DFT results

Pb3Zn2SeSTe3 (Cm) was studied in DFT-HSE06 (remark: doubtful: it includes the strain energy of another functional's geometry), where its energy relative to the composition-weighted average of Pb<sub>3</sub>Zn<sub>2</sub>S<sub>2</sub>Te<sub>3</sub> and Pb<sub>3</sub>Zn<sub>2</sub>Se<sub>2</sub>Te<sub>3</sub> in their Cm forms equals -2.868 meV atom⁻¹.